{"compound": "Al1 As1 Be1 Te1", "space_group": "R3m", "system": "bands: hse06, direction: fastest, kelvin: 300, field: 100, length: 50", "method": "ensemble Monte Carlo (on r2SCAN's valleys corrected by HSE06)", "electron peak velocity v_peak [10⁷ cm/s]": 1.23, "electric field to reach 90% of the maximum electron drift velocity [kV/cm]": 76, "drop in electron drift velocity from its peak to its value at twice the peak field [%]": 11, "drift velocity of electrons in an electric field of 100 kV/cm [10⁷ cm/s]": 1.20, "average electron energy at 100 kV/cm [eV]": 0.136, "average electron transit velocity for the first 50 nm traveled in a 100 kV/cm field [10⁷ cm/s]": 1.21}
{"compound": "Ga1 In1 Se3", "space_group": "R3m", "system": "bands: hse06, direction: fastest, kelvin: 300, field: 100, length: 50", "method": "ensemble Monte Carlo (on r2SCAN's valleys corrected by HSE06)", "electron peak velocity v_peak [10⁷ cm/s]": 1.63, "electric field to reach 90% of the maximum electron drift velocity [kV/cm]": 20, "electric field at peak electron drift velocity [kV/cm]": 28, "drop in electron drift velocity from its peak to its value at twice the peak field [%]": 31, "drift velocity of electrons in an electric field of 100 kV/cm [10⁷ cm/s]": 0.81, "average electron energy at 100 kV/cm [eV]": 0.780}